formula	case	method	remark	result
Mo_4 cluster on the clean TiC(100) surface	best structure from the search, no reaction with the substrate	RPBE	the same calculation in r2SCAN+rVV10 missed its lab check; rests on an intact structure that is metastable against reacting with the surface	E$_{detach}$ (one atom to an isolated adatom) 2.39 eV
Au_6 cluster on graphene	best structure from the search, no reaction with the substrate	DFT-PBEsol	the same calculation in r2SCAN+rVV10 missed its lab check; a larger cell may hold a lower, longer shape; the program warned about an electronic state	E$_{detach}$ (one atom to an isolated adatom) 2.73 eV
6-atom cobalt cluster supported on bare β-Si$_{3}$N$_{4}$(0001)	best structure from the search, no reaction with the substrate	DFT-PBEsol	the same calculation in r2SCAN+rVV10 missed its lab check; an atom lies within the surface; the surface is metastable, as it has a lower form	E$_{detach}$ (one atom to an isolated adatom) 0.15 eV
Ru_3 cluster on monolayer MoSe$_{2}$	best structure from the search, no reaction with the substrate	DFT-PBEsol	the same calculation in r2SCAN+rVV10 missed its lab check; rests on an intact structure that is metastable against reacting with the surface	E$_{detach}$ (one atom to an isolated adatom) 2.57 eV
Ag_6 cluster on the clean distorted cubic TaN(100) surface	best structure from the search, no reaction with the substrate	r2SCAN+rVV10	this method missed its lab check; a larger cell may hold a lower, longer shape; the slab's magnetism may be an artefact; a soft, vacancy-free slab, unlike the real crystal	E$_{detach}$ (one atom to an isolated adatom) 0.88 eV
Pt_5 cluster on the clean ZrN(100) surface	best structure from the search, no reaction with the substrate	RPBE	the same calculation in r2SCAN+rVV10 missed its lab check; a larger cell may hold a lower, longer shape; the program warned about an electronic state	E$_{detach}$ (one atom to an isolated adatom) 0.27 eV
Mo_5 cluster on the clean GaN(10$\bar{1}$0) surface	best structure from the search, no reaction with the substrate	rev-vdW-DF2	the same calculation in r2SCAN+rVV10 missed its lab check; rests on an intact structure that is metastable against reacting with the surface	E$_{detach}$ (one atom to an isolated adatom) 2.18 eV; splitting energy into 3-atom + 2-atom adsorbed clusters 1.87 eV
Mg cluster with 4 atoms on Cu(111)	best structure from the search, no reaction with the substrate	r2SCAN+rVV10	this method missed its lab check; the program warned about an electronic state	E$_{detach}$ (one atom to an isolated adatom) -0.11 eV